Simulation summary

Cl-passivated Si(001)-(2×1), reaction GeH2(g) + Cl* → GeH2Cl* (insertion in a surface bond) at a surface Si atom, surface supercell of 2.36 nm²
functional: r2SCAN+rVV10
R(Ge-Si) in the transition-state geometry, new bond: 2.82 Å
R(Ge-Cl) in the transition-state geometry, new bond: 2.50 Å
transition-state interatomic distance of the Si–Cl bond broken in the reaction: 2.18 Å
lower-bound estimate of the transition structure's imaginary frequency: 39 cm-1